Simulation summary

GLLB-SC run on potassium bismuth titanium oxide (KBiTi₂O₆) (Fm3̄m, cubic), 4 GPa finished: calculated electronic band gap = 3.94 eV [expt.: K0.5Bi0.5TiO3 (alloy, P4mm) at ambient pressure: optical gap 3.01 eV (ceramic, direct, UV-visible)]
HSE run on cadmium nickel chloride (CdNi₂Cl₆), freestanding sheet finished: calculated electronic band gap = 4.31 eV